Calculated properties

Formula  Symmetry  System  Functional  Remark  Largest orbital moment magnitude on any atom [μB]
2H-GaAs  -  Ni$_{\mathrm{Ga}}$ defect, 1 in 18  PBEsol+SOC  -  0.037
stannite Cu$_2$HgSiTe$_4$  -  Ta$_{\mathrm{Hg}}$ defect, 1 in 5  PBEsol+SOC  doubtful  0.163
Fe3O4  Fd-3m  Zr substituting for Fe (4-fold site), 16.7% Zr  PBEsol+SOC  -  0.047
hexagonal CsNiI$_3$(10$\bar{1}$0) surface  P6$_3$/mmc, #194  6.8 Å film  LDA+U+SOC  not the ground state; doubtful: the cells may be in different spin or electronic states, so their differences needn't come from the stated change  0.088
tetragonal HoPO$_4$(110) surface  I4$_1$/amd, #141  4.9 Å film  r²SCAN+SOC  doubtful: differences from other cells or methods may come from unequal k-meshes, smearings or other settings  1.018